Simulation summary

DFT-r2SCAN gives In(SeO4)(OH) (space group Pnma) a mass density of 4.39 g/cm³, an E_compound − E_competing phases of -14 meV atom⁻¹ and a cohesive energy of 3.82 eV atom⁻¹.

DFT-r2SCAN gives TiP-type HfAs a mass density of 10.65 g/cm³, a cohesive energy of 5.77 eV atom⁻¹ and a Fermi-level density of states of 0.29 per eV per atom.